Simulation summary

[HSE03+SOC] trigonal RhKTe2 (P-3m1), (10-10) surface, thickness t = 14.1 Å (remark: doubtful: it includes the strain energy of another functional's geometry): surface energy = 0.38 J/m2
[SevenNet-l3i5 (machine-learned potential)] monoclinic Zn3Fe3Sc6BC2 (C2/m): highest zone-centre vibration of the computed cell = 839.9 cm⁻¹, energy of mixing from Sc2FeZnC and Sc2FeZnB in the P4/mmm structure = -8.760 meV/atom